- an extra Ni atom in organosilicate glass (SiCOH) with one methyl group to each Si, charge 0, mean over cells' lowest sites: r2SCAN meta-GGA (remark: this method missed its lab check; the glass is a bond-switching model) nearest-neighbor distance of Ni 1.72 Å
- Ge (Fd-3m), Ni_i at the 90° Shockley partial, Burgers vector 1/6⟨112⟩, line along ⟨110⟩, glide plane (111), core structure: glide set, with the double-period reconstruction, one defect per 16.1 Å of line: r2SCAN meta-GGA Ni nearest-neighbour distance at the dislocation core (q = 0) 2.26 Å, Loewdin partial charge of the nickel atom at the dislocation core, for overall defect charge 0 0.52 e, core-centre distance of the minimum-energy site, charge 0 1.7 Å, excess Voronoi volume of its most stable site in the clean dislocation core, for charge state 0 4.2 %
- GaP (F-43m), Ni on Ga's site at the Ga core of the 90° Shockley partial, Burgers vector 1/6⟨112⟩, line along ⟨110⟩, glide plane (111), core structure: glide set, with the double-period reconstruction, one defect per 15.4 Å of line: r2SCAN meta-GGA nearest-neighbor distance of Ni in bulk, q = -1 2.27 Å, net charge on the nickel atom from Löwdin population analysis, for the bulk defect with total charge -1 0.83 e, Hirshfeld-projected atomic moment of nickel in the bulk for defect charge -1 1.23 μ_B
- Si (Fd-3m), Ni on Si's site at the Frank partial of vacancy type, Burgers vector 1/3⟨111⟩, line along ⟨110⟩, fault plane (111), core structure: 5/7 ring, with every atom fourfold, one defect per 15.4 Å of line: r2SCAN meta-GGA Ni nearest-neighbour distance at the dislocation core (q = 0) 2.18 Å, Loewdin partial charge of the nickel atom at the dislocation core, for overall defect charge 0 0.54 e, core-centre distance of the minimum-energy site, charge 0 1.0 Å, excess Voronoi volume of its most stable site in the clean dislocation core, for charge state 0 -5.0 %
- Fe (Im-3m), nickel replacing iron at the pure edge (1/2)⟨111⟩ dislocation, dislocation with b = 1/2⟨111⟩ lying along ⟨112⟩ in the (110) slip plane, defect–image distance 7.0 Å along the line: RPBE Ni nearest-neighbour distance in bulk 2.49 Å, Löwdin atomic charge on Ni (bulk) 0.30 e
- GaAs (F-43m), Ni on Ga's site at the Ga core of the 30° Shockley partial, Burgers vector 1/6⟨112⟩, line along ⟨110⟩, glide plane (111), core structure: glide set, with its core atoms paired along the line, one defect per 16.0 Å of line: r2SCAN meta-GGA nearest-neighbor distance of Ni in bulk, q = -1 2.35 Å, net charge on the nickel atom from Löwdin population analysis, for the bulk defect with total charge -1 0.81 e, Hirshfeld-projected atomic moment of nickel in the bulk for defect charge -1 1.25 μ_B
- a-SiOₓ with x = 1.5 and one extra Ni atom, charge state q = +2, lowest-energy site per supercell, averaged over supercells: r2SCAN meta-GGA (remark: this method missed its lab check; the glass is a bond-switching model) nearest-neighbor distance of Ni 2.04 Å